* Ca3P2 (P-3m1): DFT-r2SCAN crystal density 2.28 g/cm3, cohesion energy 3.92 eV/atom [lab value: Ca3P2 (trigonal, R3m): density = 2.51 g/cm³]
* O6SnSr2W (Cmc2_1, orthorhombic): DFT-r2SCAN crystal density 5.18 g/cm3, energy above the lowest-energy combination of other phases 131 meV per atom, cohesion energy 5.73 eV/atom